First-principles data

PBEsol gives CrMn<sub>2</sub>TiZr<sub>2</sub> [Cmcm] a transverse wave speed c<sub>T</sub> in a polycrystalline solid of 2.219 km/s and a Debye temperature (elastic) of 303.6 K.
LDA predicts that the (100) facet of Ag<sub>2</sub>BBaSe<sub>4</sub> [I-42m] (10.2 Å thin film) has a D(E) averaged from about 0.2 eV below to about 0.2 eV above E<sub>F</sub> of 0.434 states/eV per atom.
r²SCAN gives Cd<sub>5</sub>MgS<sub>5</sub>Se [P3m1] a length of lattice vector a of 4.169 Å and a unit-cell parameter c of 20.32 Å.
PBEsol predicts that Au substituting for Cu (3-fold site) in Ba<sub>3</sub>Cu<sub>4</sub>Sb<sub>4</sub> [P-1] (site fraction 1/12) has a D(E) averaged from about 0.4 eV below to about 0.4 eV above E<sub>F</sub> of 0.276 states/eV per atom.